Within PBEsol, ZrMo3CN3 (space group Amm2) is found to have an elastic Debye temperature of 538.6 K.
Within PET-MAD-S 1.6 (machine-learned potential), SrMgPdGe2 (space group I-4m2) (remark: without LO-TO splitting) is found to have a top optical phonon of 274 cm-1.
Within OFR2, Mg3Sc2Au2Zn (space group P-4m2) is found to have a density of states within about 0.2 eV of the Fermi level of 0.495 states/eV per atom.
LaSn2 (space group I41/amd) was studied in LDA (remark: doubtful: the cell is unstable against strain in DFT), where its elastic constant C11 equals 93.64 GPa, its elastic constant C12 equals 48.55 GPa, its elastic constant C13 equals 38.96 GPa, its elastic constant C33 equals 101.7 GPa and its elastic constant C44 equals -10.82 GPa.